Simulation summary

According to r2SCAN, the (11-20) face of GdTlSe2 (R-3m) (6.2 Å film) has an electron affinity of 3.45 eV.
At the PBEsol level, Cd substituting for Ga in Ba2Pt5Ga4 (Fmmm) (1 in 12) shows a substitution energy of 0.85 eV.
According to r2SCAN, a substitutional F impurity at the O site (3-fold site) in NiZnGeO4 (Cmcm) (12.5% F) (remark: not the ground state) has a lattice constant a of 5.538 Å, a lattice constant b of 9.029 Å, a lattice constant c of 6.160 Å, a mean distance from the doped site to its 3 nearest neighbours of 2.061 Å and a change in volume per atom of 2.282 %.
At the PBEsol level, the (10-10) face of V2Mo3Cr4 (P-3m1) (3.6 Å film) shows a work function of 4.14 eV.
At the rMS-RPBEl level, neutral Pt on the Co site in Mn3Fe3CoPt (Pmm2) (32-atom cell) (remark: doubtful) shows a density of states within about 0.4 eV of the Fermi level of 0.804 states/eV per atom, a spin polarisation near the Fermi level of 8.60 %, a net spin moment of the cell of 13.38 μB and a largest spin moment on one atom of 3.010 μB.
At the r2SCAN level, the (11-20) face of Ti2NbAl3 (P-3m1) (4.5 Å film) (remark: doubtful: it includes the strain energy of another functional's geometry) shows a surface energy of 1.68 J/m².
According to HSE06, HInO2 (P2_13) has a theoretical widest gap near the Fermi level of 3.388 eV and a theoretical gap between filled and empty levels of 3.388 eV. In experiments on HInO2 (phase not stated), the band gap is 3.7 eV.
At the r2SCAN level, the (10-10) face of HfPdAs (P-62m) (5.7 Å film) shows a surface energy of 1.59 J/m².
At the MEAM (force field) level, CoPt7 (Fm-3m) shows a shear modulus (Hill average) of 69.89 GPa, a Young's modulus (Hill average) of 192.9 GPa, an elastic constant C11 of 333.6 GPa, an elastic constant C12 of 236.5 GPa, an elastic constant C44 of 89.23 GPa and a highest zone-centre vibration of the computed cell of 198.3 cm⁻¹.
At the r2SCAN level, a substitutional S impurity at the O site (site 1 of 2) in Ba3MoO6 (R-3) (1 in 24) shows a substitution energy of 2.36 eV.
At the r2SCAN level, the (110) face of ordered Cd0.5Zn0.5Te (Pmc2_1) (11.5 Å film) shows an electron affinity of 3.63 eV.
At the optB88-vdW level, Pt substituting for Cu in MgCu2SiS4 (Pmn21) (6.25% Pt) shows a net spin moment of the cell of 0.997 μB and a largest spin moment on one atom of 0.362 μB.
According to PBEsol, Sr3Cd2P4 (C2/m) (remark: without LO-TO splitting) has a top optical phonon of 397 cm⁻¹.
At the r2SCAN+rVV10 level, a substitutional Ru impurity at the Bi site (site 2 of 2) in SrBi2O4 (C2/m) (1 in 8) shows a net spin moment of the cell of 1 μB and a largest spin moment on one atom of 0.585 μB.
According to PBEsol, Au substituting for Al in Fe3Al (Fm-3m) (1 in 8) has a substitution energy of 1.86 eV.
According to PBEsol, MoRu4Ni3 (Pmm2) has a lattice constant a of 2.680 Å, a lattice constant b of 8.321 Å and a lattice constant c of 4.506 Å.